Computed values

Compound, System, Functional, Remark, Site-projected s spin magnetisation (PAW sphere) [electrons], p spin population ρ_p inside the atom's PAW sphere [electrons]
amorphous InGaZnO4 of low density (4.75 g/cm³), "O atom (neighbours Zn at 2.02 Å (which has 3 O), Zn at 2.08 Å (3 O), In at 2.16 Å (5 O), In at 2.16 Å (5 O); 2.65 Å from the defect) at an O vacancy holding two H (charge +1; as two H on metals; the missing O was bonded to 1 In and 3 Zn; nearest metals Zn at 1.8 Å, In at 2.0 Å, Zn at 2.1 Å, Zn at 3.0 Å and Zn at 3.1 Å)", LAK on r2SCAN geometries, a learned potential made the glass; the structure isn't a minimum in HSE06; this form is never the stable one in HSE06, 0.001, 0.027